Calculated properties

With TASK, we obtain for the H-decorated C_O defect in the near-interface region of a-Al$_{2}$O$_{3}$ on bixbyite In$_{2}$O$_{3}$(001) (in bixbyite In$_{2}$O$_{3}$, 6.2 Å from interface 1) (remark: one site in one model; a metastable level in HSE06; includes a wider rearrangement of the stack; an unsure charge correction; the same calculation in HSE06 missed its lab check) a transition level above valence band of bixbyite In2O3 (+4/+3) of 0.53 eV.